First-principles data

According to HSE06 + spin-orbit coupling, conduction electrons in defect chalcopyrite HgGa2Te4 has a Seebeck coefficient (1e+18 cm⁻³ doping, 600 K) of -490 μV/K, a Seebeck coefficient (1e+19 cm⁻³ doping, 600 K) of -298 μV/K, a Seebeck coefficient (1e+20 cm⁻³ doping, 600 K) of -136 μV/K and a Seebeck coefficient (1e+21 cm⁻³ doping, 600 K) of -49 μV/K.
At the r2SCAN + spin-orbit coupling level, electrons in BaSn2S3 (P21/m) shows a Seebeck coefficient (1e+18 cm⁻³ doping, 600 K) of -580 μV/K, a Seebeck coefficient (1e+19 cm⁻³ doping, 600 K) of -382 μV/K, a Seebeck coefficient (1e+20 cm⁻³ doping, 600 K) of -186 μV/K and a Seebeck coefficient (1e+21 cm⁻³ doping, 600 K) of -42 μV/K.
At the r2SCAN + spin-orbit coupling level, p-type carriers in Mg6HfS8 (No. 225) shows a Seebeck coefficient (1e+18 cm⁻³ doping, 600 K) of 720 μV/K, a Seebeck coefficient (1e+19 cm⁻³ doping, 600 K) of 522 μV/K, a Seebeck coefficient (1e+20 cm⁻³ doping, 600 K) of 326 μV/K and a Seebeck coefficient (1e+21 cm⁻³ doping, 600 K) of 149 μV/K.
According to r2SCAN + spin-orbit coupling, p-type carriers in SrWN3 (No. 1) (remark: The undoped crystal's own electrons and holes change the coefficient by 10 μV/K or more up to 10¹⁸ per cm³ at 900 K, and the second set's often at heavier doping and lower temperature too. Those values hang on the gap, and on giving electrons and holes the same relaxation time. r2SCAN usually makes a gap too narrow. HSE06 gives these bands a gap of 1.92 eV) has a Seebeck coefficient (1e+18 cm⁻³ doping, 600 K) of 748 μV/K, a Seebeck coefficient (1e+19 cm⁻³ doping, 600 K) of 549 μV/K, a Seebeck coefficient (1e+20 cm⁻³ doping, 600 K) of 351 μV/K and a Seebeck coefficient (1e+21 cm⁻³ doping, 600 K) of 156 μV/K.
According to r2SCAN + spin-orbit coupling, p-type carriers in Ca2BiScO6 (No. 14) has a Seebeck coefficient (1e+18 cm⁻³ doping, 600 K) of 839 μV/K, a Seebeck coefficient (1e+19 cm⁻³ doping, 600 K) of 641 μV/K, a Seebeck coefficient (1e+20 cm⁻³ doping, 600 K) of 443 μV/K and a Seebeck coefficient (1e+21 cm⁻³ doping, 600 K) of 249 μV/K.
At the HSE06 + spin-orbit coupling level, conduction electrons in CuTe2Br (No. 14) shows a Seebeck coefficient (1e+18 cm⁻³ doping, 600 K) of -626 μV/K, a Seebeck coefficient (1e+19 cm⁻³ doping, 600 K) of -430 μV/K, a Seebeck coefficient (1e+20 cm⁻³ doping, 600 K) of -246 μV/K and a Seebeck coefficient (1e+21 cm⁻³ doping, 600 K) of -87 μV/K.
At the HSE06 + spin-orbit coupling level, p-type carriers in Li2Ti6O13 (No. 12) (remark: The holes are so heavy that they may hop rather than move in bands, which the calculation assumes) shows a Seebeck coefficient (1e+18 cm⁻³ doping, 600 K) of 821 μV/K, a Seebeck coefficient (1e+19 cm⁻³ doping, 600 K) of 623 μV/K, a Seebeck coefficient (1e+20 cm⁻³ doping, 600 K) of 424 μV/K and a Seebeck coefficient (1e+21 cm⁻³ doping, 600 K) of 225 μV/K.
According to r2SCAN + spin-orbit coupling, holes in CuScSb2S5 (Cmc21) (remark: The undoped crystal's own electrons and holes change the coefficient by 10 μV/K or more up to 10¹⁸ per cm³ at 900 K, and the second set's often at heavier doping and lower temperature too. Those values hang on the gap, and on giving electrons and holes the same relaxation time. r2SCAN usually makes a gap too narrow. HSE06 gives these bands a gap of 1.53 eV) has a Seebeck coefficient (1e+18 cm⁻³ doping, 600 K) of 640 μV/K, a Seebeck coefficient (1e+19 cm⁻³ doping, 600 K) of 442 μV/K, a Seebeck coefficient (1e+20 cm⁻³ doping, 600 K) of 249 μV/K and a Seebeck coefficient (1e+21 cm⁻³ doping, 600 K) of 94 μV/K.